Within r2SCAN, the 14 Zn atoms in amorphous mixed oxide of indium, gallium and zinc in the atomic proportions 2:2:1 (defect-free, quenched sample 5) (remark: such values missed their lab check; a learned potential made the glass) is found to have an average absolute nuclear quadrupole coupling constant C_Q of ⁶⁷Zn across all sites of 17.0 MHz and a mean zinc-67 quadrupolar coupling magnitude C_Q for the 12 atoms with 4 oxygen nearest neighbours of 17.8 MHz.
Within r²SCAN with semicore states, the 24 Zn atoms in amorphous InGaZnO4 of low density (5.24 g/cm³) (defect-free, quenched sample 4) (remark: such values missed their lab check; a learned potential made the glass) is found to have an average absolute nuclear quadrupole coupling constant C_Q of ⁶⁷Zn across all sites of 25.4 MHz and a mean zinc-67 quadrupolar coupling magnitude C_Q for the 21 atoms with 4 oxygen nearest neighbours of 22.5 MHz.